Task: estimate the r²SCAN+rVV10 result for the reaction O-H* + HfCl4 → O-HfCl3* + HCl at a full inhibitor layer of bis(dimethylamino)dimethylsilane (bound by SiMe2(NMe2)2 + H* → SiC4H12N* + C2H7N; 2.1 per nm²), less one molecule per cell, on amorphous SiO$_{2}$ with 4.1 OH/nm² (surface cell area 1.45 nm²) (remark: an unconfirmed saddle; one patch of a glass that a learned potential made; the reference layer relaxed to a lower form; the slab has a lower form).
Answer: Bader atomic charge of the Hf atom taking part in the reaction, at the transition state 2.54 e and Bader atomic charge of the Cl atom taking part in the reaction, at the transition state -0.39 e

Task: estimate the vdW-DF2 result for acetic acid adsorbed on bare Mo(110) (coverage 0.89 per nm², intact) (remark: the same calculation in r2SCAN+rVV10 missed its lab check).
Answer: adsorption energy, defined as E(adsorbate/surface) − E(surface) − E(free adsorbate) -1.20 eV

Task: estimate the DFT (r2SCAN) result for a Zn atom (bonded to 4 O; 3.54 Å from the defect) at an O vacancy (charge +2; the missing O was bonded to 1 In, 1 Ga and 2 Zn; nearest metals Zn at 2.1 Å, Zn at 2.1 Å, In at 2.4 Å, Ga at 2.6 Å and In at 3.0 Å) in amorphous InGaZnO_x (In/Ga/Zn molar ratio 2/1/3) (remark: such values missed their lab check; a learned potential made the glass).
Answer: ⁶⁷Zn NMR quadrupolar coupling parameter C_Q -6.3 MHz and EFG asymmetry parameter η 0.52

Task: estimate the r²SCAN+rVV10 result for yttrium-doped Hf$_{0.5}$Zr$_{0.5}$O$_{2}$ in the polar Pca2_1 phase, Y on 6.25% of cation sites with compensating V_O on 1.56% of O sites (ε$_{xx}$ = ε$_{yy}$ = +2% referred to the polar phase's (001) plane, this phase's own lowest-energy orientation, one SQS realization, Hf$_{15}$Zr$_{15}$Y$_{2}$O$_{63}$) (remark: not checked against measurements).
Answer: total energy relative to the ferroelectric orthorhombic (Pca2_1) film -14.6 meV per formula unit

Task: estimate the LAK result for Si substituting for Hf in a stack of amorphous HfO$_{2}$ sandwiched between TaN(001) electrodes, with 4.8 nm⁻² of excess O (3.0 Å from the outermost atomic plane of the electrode at interface 1, coordinated by 1 N and 6 O, 8.0×10¹³ cm⁻²) (remark: one site in one model).
Answer: number of electrons transferred from the defect to the electrode (Bader) -0.07 and net atomic charge of Si from Bader analysis 3.34 e

Task: estimate the PBEsol on HSE06 geometries result for Hf at the In position paired with a missing Zn atom in InGaZnO$_{4}$ (P2/m) (Ga and Zn ordered in rows, charge 0, spin 1/2, on the In site with 6 O at a mean 2.19 Å, about C1 symmetry, nucleus: O with 1 Hf at 2.00 Å and 2 In at 2.11 Å, 3.06 Å from the atom with the most spin) (remark: this charge is never the stable one; the sign means little, as η is near 1).
Answer: e²qQ/h for ¹⁷O 2.20 MHz

Task: estimate the r²SCAN ΔSCF on r²SCAN+rVV10 geometries result for a surface Ru atom (bonded to 6 Al and 4 Ru, and to Si of the adsorbate; level with the adsorbate-free surface's top heavy atom) beside intact adsorbed Si(OEt)4 on clean RuAl(110) (surface coverage 1.00 nm⁻²) (remark: its lab check passed, but had no case like this; at best metastable, as a reacted form is lower).
Answer: binding energy offset of the ruthenium 3d5/2 photoemission peak from the substrate's own peak 0.05 eV, Ru 3d5/2 CLS in the initial-state approximation, relative to the substrate peak 0.07 eV and final-state term of ΔE$_{B}$(Ru 3d5/2) relative to the substrate peak -0.02 eV

Q: What does harmonic transition-state theory on optB88-vdW//rev-vdW-DF2 give for CH$_{3}$NC(CH$_{3}$)(O)NCH$_{3}$_ads → Me-amd_ads + O_ads on the (111) face of Ir (Me-amd: N,N'-dimethylacetamidinate) (remark: the same calculation in rev-vdW-DF2 missed its lab check on barriers)?
A: The log10 k$_{fwd}$ (s⁻¹) at 200 °C is 8.9, the log10 k$_{fwd}$ (s⁻¹) at 300 °C is 9.5, the log10 k$_{fwd}$ (s⁻¹) at 400 °C is 10.0 and the log10 k$_{b}$ (s⁻¹ per site, unit coverages) at 300 °C is 1.1.